Formula; Space group; Method; Volumetric mass density [g cm⁻³]; Average nearest-neighbour interatomic distance [angstrom]; Average distance d_avg from Hf to the 15 nearest atoms [angstrom]; Average distance d_avg from Ta to the 15 nearest atoms [angstrom]
monoclinic HfTaPdSi2; Cm, No. 8; DFT-r2SCAN; 11.05; 2.500; 3.010; 3.009